wolframite InTaO4 in P2/c
functional: r²SCAN
rms vibrational amplitude of O in the a direction at 298 K: 0.077 Å
rms displacement of O along the b axis at 298 K: 0.077 Å
u_rms of O along c at 298 K: 0.075 Å

InSiTe in R-3m, rhombohedral, holes
functional: HSE06 with spin–orbit coupling
max. power factor/τ (T = 300 K): 3.7 ×10¹⁰ W/(m K² s)
max. power factor/τ (T = 600 K): 9.6 ×10¹⁰ W/(m K² s)
max. power factor/τ (T = 900 K): 17 ×10¹⁰ W/(m K² s)

IrSF in P3m1, holes
functional: r2SCAN with spin–orbit coupling
remark: The undoped crystal's own electrons and holes change the coefficient by 10 μV/K or more up to 10¹⁸ per cm³ at 900 K, and the second set's often at heavier doping and lower temperature too. Those values hang on the gap, and on giving electrons and holes the same relaxation time. r2SCAN usually makes a gap too narrow. HSE06 gives these bands a gap of 1.90 eV
Seebeck coefficient S at T = 600 K and doping concentration 1e+18 cm⁻³: 629 uV/K
Seebeck coefficient S at T = 600 K and doping concentration 1e+19 cm⁻³: 431 uV/K
Seebeck coefficient S at T = 600 K and doping concentration 1e+20 cm⁻³: 239 uV/K
Seebeck coefficient S at T = 600 K and doping concentration 1e+21 cm⁻³: 95 uV/K

Mn6SbO12 in R-3
functional: r2SCAN+U
remark: may be too low, without LO-TO splitting
phonon cut-off frequency ν_max: 751 cm^-1

Pb2CdUO6 in P2_1/c, monoclinic, electrons
functional: r2SCAN with spin–orbit coupling
remark: The undoped crystal's own electrons and holes change the coefficient by 10 μV/K or more up to 10¹⁸ per cm³ at 900 K, and the second set's often at heavier doping and lower temperature too. Those values hang on the gap, and on giving electrons and holes the same relaxation time. r2SCAN usually makes a gap too narrow. HSE06 gives these bands a gap of 2.98 eV; The electrons are so heavy that they may hop rather than move in bands, which the calculation assumes
max. power factor/τ (T = 300 K): 3.7 ×10¹⁰ W/(m K² s)
max. power factor/τ (T = 600 K): 2.9 ×10¹⁰ W/(m K² s)
max. power factor/τ (T = 900 K): 2.2 ×10¹⁰ W/(m K² s)

Sc2VMoO6 in R3, rhombohedral
functional: r2SCAN+U
one-dimensional rms displacement of Sc atoms at 298 K: 0.065 Å
one-dimensional rms displacement of V atoms at 298 K: 0.059 Å
one-dimensional rms displacement of Mo atoms at 298 K: 0.056 Å
one-dimensional rms displacement of O atoms at 298 K: 0.072 Å

Ga2Te2S in Cc, at 600 K
functional: r2SCAN+rVV10
phonon frequency below which 50% of the heat is carried: 31 cm^-1
phonon frequency below which 90% of the heat is carried: 64 cm^-1

SrBe3O4 in P-62c
functional: r²SCAN
ion-clamped dielectric constant: 2.98
ε0 − ε∞: 5.32
optical index n: 1.73
birefringence magnitude: 0.015
optical reflectivity at photon energies below Eg: 0.071
electronic polarizability αe: 7.71 Å³ per formula unit